Computed values

compound & space group & system & theory & remark & result \\
\hline
Mg$_{2}$Mn$_{2}$N & P4/mmm & neutral Mg vacancy, 30-atom cell, from the pure elements & SevenNet-l3i5 (machine-learned potential) & not the ground state & E$_{f}$ -0.98 eV \\
SnPb$_{3}$Se$_{4}$ & Pm-3m & neutral antisite Sn on the Se sublattice (next to 4 Pb and 2 Sn), 32-atom cell & GGA-PBEsol & - & average displacement of first-nearest-neighbor atoms away from the defect site 0.043 Å; largest displacement of a host atom 0.047 Å \\